Simulation summary

V$_5$RhGe$_2$ (space group P$\bar{4}$m2, #115)
functional: r²SCAN
states at the Fermi level: 0.76 per eV per atom

C$_{19}$H$_{14}$ClCuN$_3$O (space group P$\bar{1}$, #2)
functional: r2SCAN+rVV10
computed least direct gap: 1.52 eV

Pd$_2$Cu$_3$ (space group C2/m, #12)
functional: r²SCAN
plasma frequency: 5.74 eV
rms Fermi velocity: 7.39 ×10⁵ m/s
resistivity times mean free path: 11.7 ×10⁻¹⁶ Ω m²
lowest plasma frequency: 5.30 eV
highest plasma frequency: 6.33 eV
resistivity times mean free path along best axis: 10.3 ×10⁻¹⁶ Ω m²

Pb2Mo(PO4)(P2O7) (space group P21/c)
functional: r2SCAN+U
electrons per atom (filled shells, P 3p): 1.1
band centre from the valence band top (filled shells, P 3p): -6.25 eV
electrons per atom (filled shells, O 2p): 5.0
band centre from the valence band top (filled shells, O 2p): -4.01 eV

CaCo2C2 (space group I4/mmm)
functional: r²SCAN
remark: metallic, and in good metals electrons carry most of the heat
bulk over shear modulus: 1.91
longitudinal sound speed: 6.96 km/s
transverse sound speed: 3.87 km/s
mean sound speed: 4.31 km/s
Debye temperature: 571 K
minimum lattice thermal conductivity: 1.6 W/(m K)

Li$_3$ScTi$_2$Se$_6$ (space group C2/m, #12)
functional: r²SCAN
nearest neighbours (Ti–Se): 2.61 Å
nearest neighbours (Sc–Se): 2.69 Å
nearest neighbours (Li–Se): 2.71 Å

Y$_2$Pt$_4$GaAl$_3$ (space group P$\bar{4}$m2, #115)
functional: r²SCAN
electrons per atom (filled shells, Y 4d): 1.9
band centre from the Fermi level (filled shells, Y 4d): -2.66 eV
electrons per atom (filled shells, Pt 5d): 9.0
band centre from the Fermi level (filled shells, Pt 5d): -4.00 eV
electrons per atom (filled shells, Ga 4s): 1.1
band centre from the Fermi level (filled shells, Ga 4s): -7.11 eV

CoNbTe5 (space group Cmcm)
functional: r2SCAN+rVV10
nearest neighbours (Co–Te): 2.51 Å
nearest neighbours (Nb–Te): 2.79 Å

delafossite copper indium oxide
functional: r²SCAN
electron density of states mass: 0.51 m_e
effective density of conduction states at 300 K: 9.1e+18 per cm³
distance to the next conduction band: 3.65 eV
hole mass: 2.7 m_e
hole density of states mass: 13 m_e
effective density of valence states at 300 K: 1.2e+21 per cm³

strontium carbide-II
functional: GW (G0W0 from r2SCAN)
computed band gap: 4.61 eV

Li₂CeSe₃ (space group C2/m, No. 12)
functional: r2SCAN shifted to the HSE06 gap
refractive index at long wavelengths: 2.72
electronic permittivity: 7.38
refractive index at 589 nm: 3.90
birefringence at long wavelengths: 0.121
birefringence at 589 nm: 0.463
onset of direct absorption at 1 per μm: 1.97 eV

K5TlBr6 (space group C2/m)
functional: r2SCAN shifted to the HSE06 gap + SOC
refractive index at long wavelengths: 1.72
electronic permittivity: 2.95
refractive index at 589 nm: 1.76
birefringence at long wavelengths: 0.001
birefringence at 589 nm: 0.001
Abbe number: 25

BaSr$_2$Ti$_2$O$_7$ (space group I4/mmm, #139)
functional: HSE
computed band gap: 3.35 eV

tin (space group P6/mmm, #191)
functional: r²SCAN
unscreened plasma energy of free electrons: 10.33 eV
least unscreened plasma energy over polarisations: 10.07 eV
lowest plasmon: 13.60 eV
plasmonic quality −ε1/ε2 at 633 nm: 0.90
sunlight absorbed by an opaque piece: 15 %
daylight through a 10 nm film: 10 %

LiCaPt$_2$Si$_2$ (space group P$\bar{3}$m1, #164)
functional: r²SCAN
reflectance (450 nm): 59 %
reflectance (550 nm): 69 %
reflectance (633 nm): 67 %
reflectance (650 nm): 66 %

LiEuBi (space group Pnma)
functional: r2SCAN+rVV10
nearest neighbours (Li–Bi): 2.86 Å
nearest neighbours (Li–Eu): 3.29 Å

La$_8$RhPt$_2$ (space group C2/m, #12)
functional: r²SCAN
energy of formation: -0.64 eV per atom

YRh$_4$P$_2$ (space group P4$_2$/mnm, #136)
functional: r²SCAN
resistivity times mean free path along worst axis: 18.3 ×10⁻¹⁶ Ω m²

AgBi2F12 (space group P-1)
functional: HSE
computed least direct gap: 2.93 eV
computed band gap with spin-orbit coupling: 2.85 eV

YIr3Si2 (space group Imma)
functional: r²SCAN
permittivity at 633 nm (ε1): 8.9
permittivity at 633 nm (ε2): 16

cyclotriborazane (B$_3$N$_3$H$_{12}$)
functional: r2SCAN+rVV10
mean Bader charge (N): -1.58 e
mean Bader charge (H): -0.12 e
mean Bader charge (B): 2.06 e

Pd$_3$RhSe$_8$ (space group R$\bar{3}$m, #166)
functional: r2SCAN+rVV10
nearest neighbours (Rh–Se): 2.48 Å
nearest neighbours (Pd–Se): 2.50 Å

LaY$_2$Ni$_9$ (space group R$\bar{3}$m, #166)
functional: r²SCAN
computed band gap: 0.00 eV

MgNi$_4$Ag (space group F$\bar{4}$3m, #216)
functional: r²SCAN
interband ε2 (0.5 eV): 136
interband ε2 (0.75 eV): 62
interband ε2 (1 eV): 39
interband ε2 (1.25 eV): 29
interband ε2 (1.5 eV): 19
interband ε2 (2 eV): 17

Sc3Bi (space group I4/mmm)
functional: r²SCAN
elastic constant (C11): 101 GPa
elastic constant (C12): 71.4 GPa
elastic constant (C13): 28.0 GPa
elastic constant (C33): 123 GPa
elastic constant (C44): 42.7 GPa
elastic constant (C66): 70.7 GPa

Li$_2$MgI$_2$Br$_2$ (space group Cmmm, #65)
functional: r2SCAN+rVV10 shifted to the HSE06 gap
refractive index at 589 nm (along a): 1.99
refractive index at 589 nm (along b): 1.97
refractive index at 589 nm (along c): 1.99

Ba$_2$SrNpO$_6$ (space group P2$_1$/c, #14)
functional: r2SCAN+U
electrons per atom (filled shells, O 2p): 4.9
band centre from the valence band top (filled shells, O 2p): -1.56 eV

Ag2Mo3O9(SeO3) (space group P21/c)
functional: r²SCAN
hole mass (along a): 1.3 m_e
hole mass (normal to the ab plane): 8.8 m_e

NiPdZn$_2$ (space group P4/mmm, #123)
functional: r²SCAN
shear modulus: 59.1 GPa
Young's modulus: 158 GPa
Poisson ratio: 0.34
density: 9.63 g/cm³
hydrostatic bulk modulus: 165 GPa
universal anisotropy index: 2.7

KGaZrCl$_6$ (space group P4$_2$nm, #102)
functional: r2SCAN+rVV10
electrons per atom (filled shells, K 3p): 6.0
band centre from the valence band top (filled shells, K 3p): -12.04 eV
electrons per atom (filled shells, Ga 4s): 1.9
band centre from the valence band top (filled shells, Ga 4s): -2.26 eV
electrons per atom (filled shells, Ga 4p): 0.8
electrons per atom (filled shells, Zr 4d): 2.4

CaLaFeO$_4$ (space group C222$_1$, #20)
functional: r2SCAN+U
volume: 13.1 Å³ per atom

Ir$_2$TaIn (space group P4/mmm, #123)
functional: r²SCAN
resistivity times mean free path along worst axis: 9.87 ×10⁻¹⁶ Ω m²